compound & space group & functional & result \\
\hline
Te$_{2}$Zr & P6$_{3}$mc, no. 186 & r2SCAN+rVV10 & plasma frequency 1.51 eV; Fermi-surface rms average of v$_{F}$ 3.36 ×10⁵ m/s; product of electrical resistivity ρ and carrier mean free path λ 85.5 ×10⁻¹⁶ Ω m²; plasma frequency along the direction where it is lowest 0.32 eV; maximum plasma frequency 1.84 eV; ρλ product along the best axis 58.2 ×10⁻¹⁶ Ω m² \\
Ba2MnInSe5 & Cmc21 & r2SCAN+rVV10 & plasma frequency 1.08 eV; Fermi-surface rms average of v$_{F}$ 2.07 ×10⁵ m/s; product of electrical resistivity ρ and carrier mean free path λ 91.3 ×10⁻¹⁶ Ω m²; plasma frequency along the direction where it is lowest 0.41 eV; maximum plasma frequency 1.64 eV; ρλ product along the best axis 40.6 ×10⁻¹⁶ Ω m² \\
Pt$_{3}$RhTi & C2/m, no. 12 & DFT-r2SCAN & plasma frequency 3.10 eV; Fermi-surface rms average of v$_{F}$ 2.48 ×10⁵ m/s; product of electrical resistivity ρ and carrier mean free path λ 14.9 ×10⁻¹⁶ Ω m²; plasma frequency along the direction where it is lowest 2.84 eV; maximum plasma frequency 3.25 eV; ρλ product along the best axis 13.5 ×10⁻¹⁶ Ω m² \\
Al$_{4}$LaLuNi$_{2}$ & Amm2, no. 38 & DFT-r2SCAN & plasma frequency 3.60 eV; Fermi-surface rms average of v$_{F}$ 4.36 ×10⁵ m/s; product of electrical resistivity ρ and carrier mean free path λ 18.2 ×10⁻¹⁶ Ω m²; plasma frequency along the direction where it is lowest 2.81 eV; maximum plasma frequency 4.24 eV; ρλ product along the best axis 13.0 ×10⁻¹⁶ Ω m² \\
AlCa$_{6}$In$_{5}$ & Cmmm, no. 65 & DFT-r2SCAN & plasma frequency 5.93 eV; Fermi-surface rms average of v$_{F}$ 9.40 ×10⁵ m/s; product of electrical resistivity ρ and carrier mean free path λ 13.5 ×10⁻¹⁶ Ω m²; plasma frequency along the direction where it is lowest 5.69 eV; maximum plasma frequency 6.05 eV; ρλ product along the best axis 13.0 ×10⁻¹⁶ Ω m² \\
CuGaO2 & I-42d & DFT-r2SCAN & plasma frequency 0.61 eV; Fermi-surface rms average of v$_{F}$ 1.01 ×10⁵ m/s; product of electrical resistivity ρ and carrier mean free path λ 177 ×10⁻¹⁶ Ω m²; plasma frequency along the direction where it is lowest 0.53 eV; maximum plasma frequency 0.65 eV; ρλ product along the best axis 164 ×10⁻¹⁶ Ω m² \\
P$_{2}$SSc$_{3}$ & P$\bar{3}$m1, no. 164 & DFT-r2SCAN & plasma frequency 4.11 eV; Fermi-surface rms average of v$_{F}$ 7.04 ×10⁵ m/s; product of electrical resistivity ρ and carrier mean free path λ 21.1 ×10⁻¹⁶ Ω m²; plasma frequency along the direction where it is lowest 3.33 eV; maximum plasma frequency 4.45 eV; ρλ product along the best axis 18.1 ×10⁻¹⁶ Ω m² \\
MgRhZr & Pnma, no. 62 & DFT-r2SCAN & plasma frequency 3.40 eV; Fermi-surface rms average of v$_{F}$ 3.55 ×10⁵ m/s; product of electrical resistivity ρ and carrier mean free path λ 16.0 ×10⁻¹⁶ Ω m²; plasma frequency along the direction where it is lowest 2.72 eV; maximum plasma frequency 3.96 eV; ρλ product along the best axis 12.4 ×10⁻¹⁶ Ω m² \\
CaCuGe$_{2}$Mg & I$\bar{4}$m2, no. 119 & DFT-r2SCAN & plasma frequency 4.50 eV; Fermi-surface rms average of v$_{F}$ 8.56 ×10⁵ m/s; product of electrical resistivity ρ and carrier mean free path λ 21.3 ×10⁻¹⁶ Ω m²; plasma frequency along the direction where it is lowest 3.92 eV; maximum plasma frequency 4.76 eV; ρλ product along the best axis 19.6 ×10⁻¹⁶ Ω m² \\
CoCuNi & P3m1, no. 156 & DFT-r2SCAN & plasma frequency 5.04 eV; Fermi-surface rms average of v$_{F}$ 4.11 ×10⁵ m/s; product of electrical resistivity ρ and carrier mean free path λ 8.64 ×10⁻¹⁶ Ω m²; plasma frequency along the direction where it is lowest 2.66 eV; maximum plasma frequency 5.89 eV; ρλ product along the best axis 6.36 ×10⁻¹⁶ Ω m² \\
Mg$_{2}$NiSn$_{2}$ & I4$_{1}$/amd, no. 141 & DFT-r2SCAN & plasma frequency 5.63 eV; Fermi-surface rms average of v$_{F}$ 7.72 ×10⁵ m/s; product of electrical resistivity ρ and carrier mean free path λ 12.7 ×10⁻¹⁶ Ω m²; plasma frequency along the direction where it is lowest 3.92 eV; maximum plasma frequency 6.31 eV; ρλ product along the best axis 10.4 ×10⁻¹⁶ Ω m² \\
Cu$_{5}$TiZn$_{2}$ & I4/mmm, no. 139 & DFT-r2SCAN & plasma frequency 4.32 eV; Fermi-surface rms average of v$_{F}$ 5.46 ×10⁵ m/s; product of electrical resistivity ρ and carrier mean free path λ 15.5 ×10⁻¹⁶ Ω m²; plasma frequency along the direction where it is lowest 2.51 eV; maximum plasma frequency 4.99 eV; ρλ product along the best axis 11.9 ×10⁻¹⁶ Ω m² \\
Ni$_{2}$RhZn & I4/mmm, no. 139 & DFT-r2SCAN & plasma frequency 4.58 eV; Fermi-surface rms average of v$_{F}$ 4.02 ×10⁵ m/s; product of electrical resistivity ρ and carrier mean free path λ 10.9 ×10⁻¹⁶ Ω m²; plasma frequency along the direction where it is lowest 4.04 eV; maximum plasma frequency 4.82 eV; ρλ product along the best axis 10.3 ×10⁻¹⁶ Ω m² \\
ErZn$_{2}$ & Imma, no. 74 & DFT-r2SCAN & plasma frequency 4.36 eV; Fermi-surface rms average of v$_{F}$ 5.45 ×10⁵ m/s; product of electrical resistivity ρ and carrier mean free path λ 14.9 ×10⁻¹⁶ Ω m²; plasma frequency along the direction where it is lowest 3.75 eV; maximum plasma frequency 5.03 eV; ρλ product along the best axis 12.5 ×10⁻¹⁶ Ω m² \\
Au$_{2}$In$_{5}$Sr & Immm, no. 71 & DFT-r2SCAN & plasma frequency 4.87 eV; Fermi-surface rms average of v$_{F}$ 8.33 ×10⁵ m/s; product of electrical resistivity ρ and carrier mean free path λ 18.1 ×10⁻¹⁶ Ω m²; plasma frequency along the direction where it is lowest 4.42 eV; maximum plasma frequency 5.64 eV; ρλ product along the best axis 13.8 ×10⁻¹⁶ Ω m² \\
PdZnZr$_{4}$ & I422, no. 97 & DFT-r2SCAN & plasma frequency 3.18 eV; Fermi-surface rms average of v$_{F}$ 2.86 ×10⁵ m/s; product of electrical resistivity ρ and carrier mean free path λ 15.0 ×10⁻¹⁶ Ω m²; plasma frequency along the direction where it is lowest 2.88 eV; maximum plasma frequency 3.70 eV; ρλ product along the best axis 11.9 ×10⁻¹⁶ Ω m² \\
Ag$_{2}$BiSn & P4/mmm, no. 123 & DFT-r2SCAN & plasma frequency 7.04 eV; Fermi-surface rms average of v$_{F}$ 11.0 ×10⁵ m/s; product of electrical resistivity ρ and carrier mean free path λ 11.5 ×10⁻¹⁶ Ω m²; plasma frequency along the direction where it is lowest 6.47 eV; maximum plasma frequency 7.31 eV; ρλ product along the best axis 10.5 ×10⁻¹⁶ Ω m² \\
Se$_{2}$V & P6$_{3}$/mmc, no. 194 & r2SCAN+rVV10 & plasma frequency 1.24 eV; Fermi-surface rms average of v$_{F}$ 2.33 ×10⁵ m/s; product of electrical resistivity ρ and carrier mean free path λ 107 ×10⁻¹⁶ Ω m²; plasma frequency along the direction where it is lowest 0.05 eV; maximum plasma frequency 1.52 eV; ρλ product along the best axis 71.6 ×10⁻¹⁶ Ω m² \\
Hf$_{2}$RhRu & Fm$\bar{3}$m, no. 225 & DFT-r2SCAN & plasma frequency 5.34 eV; Fermi-surface rms average of v$_{F}$ 4.95 ×10⁵ m/s; product of electrical resistivity ρ and carrier mean free path λ 9.06 ×10⁻¹⁶ Ω m² \\
In$_{2}$MgPd$_{4}$Sc & R$\bar{3}$m, no. 166 & DFT-r2SCAN & plasma frequency 5.29 eV; Fermi-surface rms average of v$_{F}$ 7.61 ×10⁵ m/s; product of electrical resistivity ρ and carrier mean free path λ 13.8 ×10⁻¹⁶ Ω m²; plasma frequency along the direction where it is lowest 4.45 eV; maximum plasma frequency 5.66 eV; ρλ product along the best axis 12.2 ×10⁻¹⁶ Ω m² \\
La3RhSi2 & Pnma & DFT-r2SCAN & plasma frequency 1.06 eV; Fermi-surface rms average of v$_{F}$ 2.48 ×10⁵ m/s; product of electrical resistivity ρ and carrier mean free path λ 112 ×10⁻¹⁶ Ω m²; plasma frequency along the direction where it is lowest 0.86 eV; maximum plasma frequency 1.32 eV; ρλ product along the best axis 78.3 ×10⁻¹⁶ Ω m² \\
InPd$_{12}$Sc$_{3}$ & P4/mmm, no. 123 & DFT-r2SCAN & plasma frequency 3.91 eV; Fermi-surface rms average of v$_{F}$ 3.78 ×10⁵ m/s; product of electrical resistivity ρ and carrier mean free path λ 14.0 ×10⁻¹⁶ Ω m²; plasma frequency along the direction where it is lowest 3.16 eV; maximum plasma frequency 4.24 eV; ρλ product along the best axis 12.3 ×10⁻¹⁶ Ω m² \\
Ag$_{2}$AuCa$_{4}$Zn & R$\bar{3}$m, no. 166 & DFT-r2SCAN & plasma frequency 5.30 eV; Fermi-surface rms average of v$_{F}$ 5.84 ×10⁵ m/s; product of electrical resistivity ρ and carrier mean free path λ 11.4 ×10⁻¹⁶ Ω m²; plasma frequency along the direction where it is lowest 5.13 eV; maximum plasma frequency 5.38 eV; ρλ product along the best axis 11.1 ×10⁻¹⁶ Ω m² \\
AsBaSn & P4/nmm, no. 129 & r2SCAN+rVV10 & plasma frequency 3.70 eV; Fermi-surface rms average of v$_{F}$ 6.95 ×10⁵ m/s; product of electrical resistivity ρ and carrier mean free path λ 28.5 ×10⁻¹⁶ Ω m²; plasma frequency along the direction where it is lowest 2.03 eV; maximum plasma frequency 4.30 eV; ρλ product along the best axis 22.6 ×10⁻¹⁶ Ω m² \\